Simulation summary

optB86b-vdW predicts that a bilayer of SnSSe (S-Sn-Se from the bottom) in AbC CaB stacking (sites lettered from the bottom, anions in capitals) (remark: not checked against measurements; sensitive to the choice of valence shells) has an energy relative to AbC AbC stacking of 92.33 meV per unit cell and an interlayer spacing between the facing atomic planes of 3.709 Å.